Simulation summary

| formula | symmetry | theory | E_f [eV atom⁻¹] |
|---|---|---|---|
| BiSeBr | Pnma | r2SCAN+rVV10 | -0.6 |
| NaTh3As4 (sodium thorium arsenide) | No. 166 | r2SCAN meta-GGA | -1.4 |
| NaGe2N3 | No. 8 | r2SCAN meta-GGA | -0.3 |
| RuSi4P4 | P1 | r2SCAN+rVV10 | -0.4 |
| intermetallic Ho2LuNi2 | No. 127 | r2SCAN meta-GGA | -0.3 |
| DyCoRu2B2 | Cmmm | r2SCAN meta-GGA | -0.5 |
| CsCaZrF7 (cesium calcium zirconium fluoride) | No. 63 | PBE0 | -3.9 |
| antiperovskite K3OI | - | r2SCAN+rVV10 | -1.4 |
| SrPtP (strontium platinum phosphide) | No. 109 | r2SCAN meta-GGA | -1.2 |
| TbBi2O4Cl | P4/mmm | r2SCAN meta-GGA | -2.2 |
| intermetallic Ti2CoGa8 | No. 123 | r2SCAN meta-GGA | -0.3 |
| ZnSnF6 (zinc tin fluoride) | No. 148 | r2SCAN+rVV10 | -2.7 |